| crystal | case | method | remark | result |
|---|---|---|---|---|
| amorphous In-Ga-Zn-O (In:Ga:Zn = 4:2:3) | Zn atom (neighbours O at 1.94, 2.02, 2.03, 2.15 and 2.31 Å; nearest metal In at 2.94 Å; 2.32 Å from the defect) at interstitial H (charge +1; as a hydroxyl; nearest metals Zn at 2.3 Å, In at 2.4 Å, Ga at 2.5 Å, Zn at 2.7 Å and In at 3.0 Å) | HSE06 ΔSCF on r2SCAN geometries | not checked against measurements; a learned potential made the glass; includes a lasting rearrangement of the glass; without the cell's charged background, about 0.2 eV higher per unit of positive charge | Zn 2p core-level shift (CLS) from the mean Zn binding energy in the pristine film 0.43 eV |
| amorphous InGaZnO4 of low density (4.75 g/cm³) | Zn atom (neighbours O at 1.80, 1.88 and 2.09 Å; nearest metal Ga at 2.83 Å; 2.53 Å from the defect) at an O vacancy (charge +2; the missing O was bonded to 1 In and 2 Zn; nearest metals In at 2.3 Å, Zn at 2.5 Å, Zn at 2.8 Å, Ga at 3.2 Å and Ga at 3.4 Å) | HSE06 ΔSCF on r2SCAN geometries | not checked against measurements; a learned potential made the glass; without the cell's charged background, about 0.2 eV higher per unit of positive charge | Zn 2p core-level shift (CLS) from the mean Zn binding energy in the pristine film 1.71 eV |
| amorphous In-Ga-Zn oxide (In:Ga:Zn = 1:3:6) | Zn atom (neighbours O at 1.85, 1.88 and 1.93 Å; nearest metal Zn at 2.81 Å; 2.71 Å from the defect) at interstitial H (charge +1; as a hydroxyl; nearest metals Ga at 2.4 Å, Zn at 2.6 Å, Zn at 2.7 Å, Zn at 2.8 Å and Ga at 3.2 Å) | LAK ΔSCF on r2SCAN geometries | not checked against measurements; a learned potential made the glass; without the cell's charged background, about 0.2 eV higher per unit of positive charge | Zn 2p core-level shift (CLS) from the mean Zn binding energy in the pristine film 0.41 eV |
| amorphous In-Ga-Zn oxide (In:Ga:Zn = 2:2:1) | Zn atom (with a share of the trapped electrons; neighbours O at 1.98, 1.98 and 2.01 Å; nearest metal In at 2.62 Å; 5.42 Å from the defect) at interstitial H (charge -1; as a hydroxyl; nearest metals In at 2.6 Å, In at 2.8 Å, In at 2.9 Å, Ga at 3.0 Å and In at 3.1 Å) | LAK ΔSCF on r2SCAN geometries | not checked against measurements; a learned potential made the glass; the structure isn't a minimum in HSE06; metals trap two of the electrons, and in HSE06 such forms are almost never as stable as charge +1; includes a lasting rearrangement of the glass; without the cell's charged background, about 0.2 eV higher per unit of positive charge | Zn 2p core-level shift (CLS) from the mean Zn binding energy in the pristine film -0.16 eV |
| amorphous InZnO_x (In/Zn = 1/1) | Zn atom (neighbours O at 1.95, 1.96, 2.00 and 2.12 Å; nearest metal Zn at 2.82 Å), no defects, quench #1 | r2SCAN ΔSCF | not checked against measurements; a learned potential made the glass | Zn 2p core-level shift (CLS) from the mean Zn binding energy in the pristine film 0.24 eV |
| ZnO | Al_Zn defect, charge +1, atom: Zn with 4 O at 1.95 to 2.05 Å, 3.2 Å from the defect | PBEsol ΔSCF on r2SCAN geometries | such values missed their lab check, which had only other elements | Zn 2p binding energy shift with respect to the pristine bulk 0.55 eV |
| amorphous In-Ga-Zn-O (In:Ga:Zn = 1:2:1) | Zn atom (neighbours O at 1.93, 1.95, 1.97 and 2.05 Å; nearest metal Ga at 2.99 Å), no defects, quench #3 | r2SCAN ΔSCF | not checked against measurements; a learned potential made the glass | Zn 2p core-level shift (CLS) from the mean Zn binding energy in the pristine film -0.01 eV |
| amorphous GaZnO_x (Ga/Zn = 1/2) | Zn atom (neighbours O at 1.94, 1.97, 2.03 and 2.15 Å; nearest metal Zn at 2.72 Å; 3.2 Å from the defect) at an O vacancy (charge +2; the missing O was bonded to 4 Zn; nearest metals Zn at 2.2 Å, Zn at 2.6 Å, Zn at 3.0 Å, Ga at 3.1 Å and Zn at 3.2 Å) | HSE06 ΔSCF on r2SCAN geometries | not checked against measurements; a learned potential made the glass; without the cell's charged background, about 0.2 eV higher per unit of positive charge | Zn 2p core-level shift (CLS) from the mean Zn binding energy in the pristine film 0.19 eV |
| amorphous In-Ga-Zn-O (In:Ga:Zn = 1:1:4) | Zn atom (with a share of the trapped electrons; neighbours O at 1.94 and 2.06 Å; nearest metal Zn at 2.50 Å; 1.07 Å from the defect) at an O vacancy holding one H (charge -1; as H on metal; the missing O was bonded to 4 Zn; nearest metals Zn at 1.1 Å, Zn at 1.6 Å, Zn at 2.2 Å, Zn at 3.2 Å and Zn at 3.3 Å) | LAK ΔSCF on r2SCAN geometries | not checked against measurements; a learned potential made the glass; metals trap two of the electrons, and in HSE06 such forms are almost never as stable as charge +1; includes a lasting rearrangement of the glass; without the cell's charged background, about 0.2 eV higher per unit of positive charge | Zn 2p core-level shift (CLS) from the mean Zn binding energy in the pristine film 0.37 eV |
| amorphous InZnO_x (In/Zn = 1/3) | Zn atom (neighbours O at 1.97, 2.05, 2.14, 2.17 and 2.17 Å; nearest metal Zn at 2.78 Å), no defects, quench #1 | LAK ΔSCF on r2SCAN geometries | not checked against measurements; a learned potential made the glass | Zn 2p core-level shift (CLS) from the mean Zn binding energy in the pristine film -0.12 eV |
| amorphous InZnO_x (In/Zn = 1/2) | Zn atom (neighbours O at 1.95, 2.00 and 2.06 Å; H at 1.60 Å; nearest metal Zn at 2.71 Å; 1.6 Å from the defect) at an O vacancy holding one H (charge -1; as H on metal; the missing O was bonded to 1 In and 3 Zn; nearest metals In at 1.9 Å, Zn at 1.9 Å, Zn at 2.3 Å, Zn at 2.4 Å and Zn at 3.6 Å) | r2SCAN ΔSCF | not checked against measurements; a learned potential made the glass; it may ionize in a larger cell; metals trap two of the electrons, and in HSE06 such forms are almost never as stable as charge +1; without the cell's charged background, about 0.2 eV higher per unit of positive charge | Zn 2p core-level shift (CLS) from the mean Zn binding energy in the pristine film 0.28 eV |
| amorphous In-Ga-Zn-O (In:Ga:Zn = 5:1:3) | Zn atom (neighbours O at 1.92, 1.95 and 1.99 Å; H at 1.71 Å; nearest metal In at 3.21 Å; 1.71 Å from the defect) at interstitial H (charge -1; as H on metal; nearest metals Zn at 1.7 Å, In at 1.9 Å, In at 2.9 Å, Zn at 3.1 Å and In at 3.5 Å) | LAK ΔSCF on r2SCAN geometries | not checked against measurements; a learned potential made the glass; usually not the lowest form at this charge; includes a lasting rearrangement of the glass; without the cell's charged background, about 0.2 eV higher per unit of positive charge | Zn 2p core-level shift (CLS) from the mean Zn binding energy in the pristine film -0.16 eV |
| amorphous In-Ga-Zn-O (In:Ga:Zn = 3:1:2) | Zn atom (neighbours O at 1.92, 1.98, 2.01 and 2.03 Å; nearest metal Ga at 3.00 Å; 2.03 Å from the defect) at an O vacancy (charge +2; the missing O was bonded to 2 In and 1 Zn; nearest metals Zn at 2.0 Å, In at 2.3 Å, In at 2.6 Å, Ga at 3.2 Å and Zn at 3.3 Å) | LAK ΔSCF on r2SCAN geometries | not checked against measurements; a learned potential made the glass; without the cell's charged background, about 0.2 eV higher per unit of positive charge | Zn 2p core-level shift (CLS) from the mean Zn binding energy in the pristine film 0.54 eV |
| Al2O3 on In3GaZn2O8 (both amorphous) | Zn atom (bonded to 5 O at 1.95 to 2.22 Å; 2.0 Å into the amorphous In3GaZn2O8 from the interface) in a stack | PBEsol ΔSCF on HSE06 geometries | atoms' shifts narrowly missed their lab check; one small model of the interface | Zn 2p BE shift (reference: mean peak position inside the amorphous In3GaZn2O8 film) 0.55 eV; initial-state contribution to the Zn 2p core-level shift relative to the mean line inside the amorphous In3GaZn2O8 0.36 eV; final-state part of the Zn 2p CLS (vs. a-In3GaZn2O8 interior mean) 0.19 eV |
| amorphous InZnO_x (In/Zn = 1/5) | Zn atom (neighbours O at 1.92, 1.98 and 2.00 Å; H at 1.71 Å; nearest metal Zn at 2.85 Å; 1.71 Å from the defect) at an O vacancy holding one H (charge +1; as H on metal; the missing O was bonded to 4 Zn; nearest metals Zn at 1.8 Å, Zn at 1.8 Å, Zn at 2.4 Å, Zn at 2.9 Å and Zn at 3.1 Å) | LAK ΔSCF on r2SCAN geometries | not checked against measurements; a learned potential made the glass; without the cell's charged background, about 0.2 eV higher per unit of positive charge | Zn 2p core-level shift (CLS) from the mean Zn binding energy in the pristine film -0.03 eV |
| amorphous InZnO_x (In/Zn = 2/1) | Zn atom (neighbours O at 1.92, 1.96 and 1.97 Å; H at 1.72 Å; nearest metal In at 3.05 Å; 1.72 Å from the defect) at interstitial H (charge -1; as H on metal; nearest metals Zn at 1.7 Å, In at 1.8 Å, Zn at 3.0 Å, In at 3.2 Å and In at 3.3 Å) | HSE06 ΔSCF on r2SCAN geometries | not checked against measurements; a learned potential made the glass; usually not the lowest form at this charge; without the cell's charged background, about 0.2 eV higher per unit of positive charge | Zn 2p core-level shift (CLS) from the mean Zn binding energy in the pristine film 0.16 eV |
| amorphous In-Ga-Zn-O (In:Ga:Zn = 2:1:1) | Zn atom (neighbours O at 1.87, 2.06, 2.20 and 2.20 Å; H at 1.90 Å; nearest metal Ga at 2.85 Å; 1.9 Å from the defect) at an O vacancy holding two H (charge 0; as two H on metals; the missing O was bonded to 2 In and 2 Zn; nearest metals Zn at 2.0 Å, In at 2.1 Å, In at 2.2 Å, Zn at 2.5 Å and Zn at 3.4 Å) | LAK ΔSCF on r2SCAN geometries | not checked against measurements; a learned potential made the glass | Zn 2p core-level shift (CLS) from the mean Zn binding energy in the pristine film 0.59 eV |
| amorphous InZnO_x (In/Zn = 5/1) | random atom, pristine structure | LAK ΔSCF on r2SCAN geometries | not checked against measurements; a learned potential made the glass | Zn 2p binding energy minus its mean over Zn atoms in the defect-free film, lowest of 4 sites -0.31 eV; Zn 2p BE shift vs. the defect-free film's Zn mean (highest of 4 sites) 0.22 eV; Zn 2p XPS BE shift variability between sites (1 SD, n = 4) 0.24 eV |
| HfO2 on InGaZnO4 (both amorphous) | Zn atom (bonded to 4 O at 1.93 to 2.19 Å; 0.1 Å into the amorphous HfO2 from the interface) in a stack | PBEsol ΔSCF on HSE06 geometries | atoms' shifts narrowly missed their lab check; one small model of the interface; the band offset between the layers probably has the wrong sign | Zn 2p BE shift (reference: mean peak position inside the amorphous InGaZnO4 film) -0.58 eV; initial-state contribution to the Zn 2p core-level shift relative to the mean line inside the amorphous InGaZnO4 -0.54 eV; final-state part of the Zn 2p CLS (vs. a-InGaZnO4 interior mean) -0.04 eV |
| amorphous In-Ga-Zn-O (In:Ga:Zn = 1:3:2) | Zn atom (with a share of the trapped electrons; neighbours O at 1.92, 2.04 and 2.10 Å; nearest metal In at 2.52 Å; 4.68 Å from the defect) at an O vacancy holding one H (charge -1; as H on metal; the missing O was bonded to 1 In, 1 Ga and 2 Zn; nearest metals Ga at 1.5 Å, Zn at 1.9 Å, Zn at 2.6 Å, In at 2.7 Å and Ga at 3.6 Å) | HSE06 ΔSCF on r2SCAN geometries | not checked against measurements; a learned potential made the glass; it may ionize in a larger cell; metals trap two of the electrons, and in HSE06 such forms are almost never as stable as charge +1; without the cell's charged background, about 0.2 eV higher per unit of positive charge | Zn 2p core-level shift (CLS) from the mean Zn binding energy in the pristine film -0.43 eV |
| amorphous In-Ga-Zn-O (In:Ga:Zn = 1:1:2) | Zn atom (neighbours O at 1.80, 1.87 and 2.01 Å; nearest metal In at 2.81 Å; 2.45 Å from the defect) at an O vacancy (charge +2; the missing O was bonded to 3 In and 1 Zn; nearest metals In at 2.1 Å, In at 2.2 Å, Zn at 2.4 Å, In at 2.8 Å and Zn at 3.5 Å) | HSE06 ΔSCF on r2SCAN geometries | not checked against measurements; a learned potential made the glass; includes a lasting rearrangement of the glass; without the cell's charged background, about 0.2 eV higher per unit of positive charge | Zn 2p core-level shift (CLS) from the mean Zn binding energy in the pristine film 0.70 eV |
| sapphire (Al2O3) | V_O-Zn_Al associate, charge -1, atom: Zn with 4 O at 2.03 to 2.35 Å and 2 Al at 2.58 to 2.61 Å, part of the defect | HSE06 ΔSCF on r2SCAN geometries | such values missed their lab check, which had only other elements | Zn 2p core-level binding energy shift relative to substitutional Zn on the Al site in charge state -1 0.28 eV |
| amorphous Ga-Zn oxide (Ga:Zn = 5:1) | Zn atom (neighbours O at 1.90, 1.94, 1.97 and 1.98 Å; nearest metal Zn at 2.81 Å), defect-free, quenched sample 1 | HSE06 ΔSCF on r2SCAN geometries | not checked against measurements; a learned potential made the glass | Zn 2p core-level shift (CLS) from the mean Zn binding energy in the pristine film -0.56 eV |
| amorphous In-Ga-Zn-O (In:Ga:Zn = 4:1:1) | Zn atom (neighbours O at 2.00, 2.01, 2.07, 2.11 and 2.16 Å; nearest metal In at 2.81 Å), no defects, quench #3 | LAK ΔSCF on r2SCAN geometries | not checked against measurements; a learned potential made the glass | Zn 2p core-level shift (CLS) from the mean Zn binding energy in the pristine film 0.06 eV |